First-principles data

r2SCAN with HSE06 band edges run on Cu2CdSiSe4 (Pmn21), Li on Cd's site, in the growth that favours it most finished: energy of defect formation with the Fermi level at the gap centre = 0.00 eV
r2SCAN with HSE06 band edges run on CuAu-ordered Ga₂AsP, carbon dopant on an arsenic site (C_As), in the growth limit that most favours this defect finished: defect formation energy ΔHD,q (q = 0, EF = EV) = 2.13 eV, defect formation energy ΔHD,q (q = -1, EF = EV) = 2.16 eV